Simulation summary

hexagonal ZnKAs in P6<sub>3</sub>/mmc, #194 by PET-OMAD-S (machine-learned potential) => formation energy -0.45 eV per atom
hexagonal InTaS<sub>2</sub> in P-6m2, #187 by PBE => formation energy -0.88 eV per atom
trigonal NbWCSi in P3m1, #156 by r2SCAN => formation energy -0.15 eV per atom
CaAl2Si2-type BaMg2As2 in P-3m1 by PBE (remark: doubtful: the cell isn't fully relaxed) => formation energy -0.94 eV per atom